Simulation summary

Formula, System, Theory, Remark, Thermodynamic energy threshold E_thr at 0 K [eV]
gas-phase dissociative electron attachment e⁻ + EtCOMe → CH3CO + C2H5⁻, parent molecule: 2-butanone, CCSD(T)//ωB97X-D3(BJ), not checked against measurements, 3.76